compound & symmetry & functional & highest spin magnetic moment among all atomic sites [Bohr magnetons] \\
\hline
orthorhombic Pr-Au-Al compound PrAuAl & Pnma & GAM & 2.313 \\
NbSi15N16O8 & P1 & LDA & 0.744 \\